Calculated properties

| Compound | Space group | Functional | Result |
|---|---|---|---|
| orthorhombic Ga2AsSeI | Pmn2_1 | r2SCAN | electron DOS mass 0.18 m_0; minimum directional electron effective mass 0.14 m_0; heaviest principal electron mass 0.27 m_0; CB to CB+1 separation ΔE at the CBM k-point 0.68 eV; DOS effective mass m_d* for holes 1.82 m_0; lowest hole effective mass in any crystal direction 0.32 m_0 |
| HfNI | R-3m | r²SCAN+D4 | electron DOS mass 3.00 m_0; smallest splitting between the lowest and next conduction bands near the conduction band minimum 1.35 eV; minimum directional electron effective mass 0.64 m_0; heaviest principal electron mass 33.4 m_0; CB to CB+1 separation ΔE at the CBM k-point 1.40 eV; DOS effective mass m_d* for holes 1.66 m_0 |
| ZnGaSiAs3 | Cm | r²SCAN+rVV10 | electron DOS mass 0.47 m_0; minimum directional electron effective mass 0.12 m_0; heaviest principal electron mass 0.70 m_0; CB to CB+1 separation ΔE at the CBM k-point 0.97 eV; DOS effective mass m_d* for holes 0.78 m_0; lowest hole effective mass in any crystal direction 0.11 m_0 |
| MoO3-II | P21/m | r²SCAN+D4 | electron DOS mass 2.62 m_0; smallest splitting between the lowest and next conduction bands near the conduction band minimum 0.05 eV; minimum directional electron effective mass 0.61 m_0; CB to CB+1 separation ΔE at the CBM k-point 0.08 eV; DOS effective mass m_d* for holes 5.24 m_0; minimum energy spacing between the highest and second-highest valence bands near the band edge 0.00 eV |
| 2H-WTe2 | P63/mmc | r²SCAN+rVV10 | electron DOS mass 1.55 m_0; minimum directional electron effective mass 0.45 m_0; heaviest principal electron mass 0.49 m_0; CB to CB+1 separation ΔE at the CBM k-point 0.71 eV; DOS effective mass m_d* for holes 1.20 m_0; lowest hole effective mass in any crystal direction 0.57 m_0 |
| yellow thallium monoiodide | - | r²SCAN+rVV10 | electron DOS mass 0.56 m_0; minimum directional electron effective mass 0.25 m_0; heaviest principal electron mass 0.34 m_0; CB to CB+1 separation ΔE at the CBM k-point 0.63 eV; DOS effective mass m_d* for holes 1.04 m_0; lowest hole effective mass in any crystal direction 0.34 m_0 |
| In3Te4I | Cm | r²SCAN+rVV10 | electron DOS mass 0.27 m_0; minimum directional electron effective mass 0.17 m_0; heaviest principal electron mass 0.40 m_0; CB to CB+1 separation ΔE at the CBM k-point 1.09 eV; DOS effective mass m_d* for holes 1.79 m_0; lowest hole effective mass in any crystal direction 0.30 m_0 |
| rhombohedral SrSiN2 | R-3m | r2SCAN | electron DOS mass 1.01 m_0; minimum directional electron effective mass 0.41 m_0; heaviest principal electron mass 0.42 m_0; CB to CB+1 separation ΔE at the CBM k-point 3.14 eV; DOS effective mass m_d* for holes 0.53 m_0; lowest hole effective mass in any crystal direction 0.24 m_0 |
| LaHg2I3 | Cmcm | r²SCAN+rVV10 | electron DOS mass 2.97 m_0; minimum directional electron effective mass 1.43 m_0; heaviest principal electron mass 19.7 m_0; CB to CB+1 separation ΔE at the CBM k-point 0.18 eV; DOS effective mass m_d* for holes 0.53 m_0; lowest hole effective mass in any crystal direction 0.12 m_0 |
| Rb2TiO3 | Cmcm | r2SCAN | electron DOS mass 2.35 m_0; minimum directional electron effective mass 0.62 m_0; heaviest principal electron mass 8.97 m_0; CB to CB+1 separation ΔE at the CBM k-point 1.07 eV; DOS effective mass m_d* for holes 18.20 m_0; lowest hole effective mass in any crystal direction 17.00 m_0 |
| orthorhombic LiCdSb | Pnma | r²SCAN+rVV10 | electron DOS mass 0.35 m_0; minimum directional electron effective mass 0.09 m_0; heaviest principal electron mass 3.10 m_0; CB to CB+1 separation ΔE at the CBM k-point 0.62 eV; DOS effective mass m_d* for holes 0.66 m_0; lowest hole effective mass in any crystal direction 0.21 m_0 |
| trigonal HgAs2O6 | P-31m | r2SCAN | electron DOS mass 0.23 m_0; minimum directional electron effective mass 0.23 m_0; heaviest principal electron mass 0.24 m_0; CB to CB+1 separation ΔE at the CBM k-point 4.06 eV; DOS effective mass m_d* for holes 6.97 m_0; lowest hole effective mass in any crystal direction 0.74 m_0 |